DFT results

HfTi2SiO8 (Imm2), (100) surface, 9.6 Å film
functional: LAK
E_vac − E_CBM: 5.96 eV

Fe2C, (010) film, about 10 Å thick, with Cr for the outermost Fe
functional: r²SCAN
remark: doubtful
E_vac − EF: 4.17 eV

NaGaTe2 (I-42d), I substituting for Te, 1 in 16
functional: r²SCAN
substitution energy E_sub: 0.65 eV

Sc₄C₃ (I4̄3d), Mn substituting for Sc, 1 out of 16
functional: HSEsol
computed largest spacing between adjacent energy levels near the Fermi level: 0.529 eV
computed energy separation between the highest filled and lowest empty states: 0.000 eV
total spin magnetic moment of the cell: 4 μB
highest spin moment of any atom: 3.583 μB

Ta6Mo (I4/mmm), Sn substituting for Ta (site 2 of 3), 1 in 30
functional: r²SCAN
a-axis length: 3.269 Å
lattice parameter c: 23.23 Å
mean distance between the dopant and its 8 nearest neighbours: 2.936 Å
volumetric strain based on volume per atom: 0.530 %

CsVSSe₂ (P1̄)
functional: GGA-PBEsol
longitudinal wave velocity of the polycrystalline aggregate: 2.600 km s⁻¹
transverse acoustic velocity vT in polycrystalline form: 1.437 km s⁻¹
θD^el: 157.0 K

Cd₄SSe₂Te (I4̄2m)
functional: GGA-PBEsol
θD^el: 183.1 K

TiNbO₄ (I4₁md), (110) face, 7.1 Å slab
functional: HSE
E_vac − EF: 4.20 eV